When α-NiMoO4 (C2/m) is calculated with PBEsol, the magnetic moment is 0.33 μB per atom.
When Cd8GaSi (P1) is calculated with HSE06, the formation energy is 0.14 eV per atom.
We ran PET-OMat-S (machine-learned potential) on MgFePdPt (Pmma, #51) (Pmma-ordered, unlike-pair fraction 100%) and found that its volume is 15.0 Å³ per atom.
We ran HSE06 on MgHg2S3 (P-3m1, #164) (remark: doubtful: it includes the strain energy of another functional's geometry) and found that its formation energy is -0.47 eV per atom.
When Al6N2P3As (P3m1, #156) is calculated with MACE-MPA-0 (machine-learned potential), the lowest optical phonon at the zone centre (negative if imaginary) is 52.28 cm⁻¹.
We ran r²SCAN on RaAg2SiTe4 (I222, #23) and found that its density is 6.004 g/cm³, its mean distance to the nearest neighbour is 2.721 Å, its lattice constant a is 7.423 Å, its lattice constant b is 8.093 Å, its lattice constant c is 9.027 Å and its mean distance from the Te site to its 2 nearest neighbours is 2.620 Å.
When W6CoPtNi4 (Amm2, #38) (-3% (100) biaxial strain) is calculated with LDA, the density of states within about 0.4 eV of the Fermi level is 0.803 states/eV per atom.
When Ba6Mn2N6O (R-3) is calculated with HSE06, the magnetic moment is 0.13 μB per atom.
In experiments on unstrained ZnS (4H, P63mc), the band gap is 3.85 eV. When 4H-ZnS (P63mc) (-1% uniaxial strain along [0001]) is calculated with LDA, the calculated band gap is 2.03 eV.
We ran r²SCAN on Ta2V2CrRh (Pm, #6) and found that its volume is 14.6 Å³ per atom.
When Ir5Pd (P4/mmm, #123) is calculated with HISS, the volume is 14.0 Å³ per atom.
We ran HSE06@PBE on ferruccite (sodium tetrafluoroborate) (Cmcm, #63) and found that its calculated band gap is 10.35 eV.